Calculated properties

Crystal & Symmetry & Theory & Remark & Result \\
\hline
wurtzite boron monophosphide & - & DFT-r2SCAN & signs depend on the cell's orientation & Pockels coefficient (r13) -0.20 pm/V; Pockels coefficient (r51) -0.17 pm/V; Pockels coefficient (r33) 0.03 pm/V \\
CdZn4Te4S & Imm2, no. 44 & r2SCAN and r2SCAN+rVV10 & signs depend on the cell's orientation & Pockels coefficient (r13) 3.59 pm/V; Pockels coefficient (r51) 3.51 pm/V; Pockels coefficient (r42) -3.48 pm/V; Pockels coefficient (r23) -3.29 pm/V; Pockels coefficient (r33) 0.08 pm/V \\
ScSnTaO6 & P4_2nm, no. 102 & DFT-r2SCAN & signs depend on the cell's orientation & Pockels coefficient (r33) 3.05 pm/V; Pockels coefficient (r13) 0.43 pm/V; Pockels coefficient (r51) 0.16 pm/V \\
SnGe2Si & I-42d & DFT-r2SCAN & signs depend on the cell's orientation & Pockels coefficient (r63) -0.44 pm/V; Pockels coefficient (r41) -0.19 pm/V \\